First-principles data

Calculations on an O vacancy near the SiO2 interface on the polar faces of 4H-SiC (model 3) (C-face (000-1) 4H-SiC/a-SiO2 interface 2, site 4.4 Å into the SiO2, bonded to 2 Si) with HSE06 (remark: one site in one model; this method missed its lab check) yield an isotropic Si-29 hyperfine coupling of the atom with the most spin (charge state +1) of -1116.6 MHz.
Calculations on interstitial H near the interface of Si3N4 on Si(001) (1.5 Å into the amorphous Si3N4 from interface 2, bonded to 1 N at charge +1, bonded to 1 Si at charge -1) with HSE06 (remark: one site in one model; the H stays a proton, with its electrons on the stack's own atoms; this method missed its lab check) yield an isotropic Si-29 hyperfine coupling of the atom with the most spin (charge state 0) of -1067.2 MHz.